ZrScGe (P4/nmm); r2SCAN; lattice parameter a 4.071 Å; c lattice constant 7.552 Å; density 5.541 g/cm³; mean nearest-neighbour distance 2.836 Å; closest atom–atom distance 2.814 Å
chalcopyrite copper indium ditelluride, Cr$_\text{In}$, 1 in 8; r2SCAN; lattice parameter a 6.233 Å; c lattice constant 12.32 Å; average bond length at the dopant site (4 nearest neighbors) 2.692 Å; ΔV/V (per-atom volumes) -1.076 %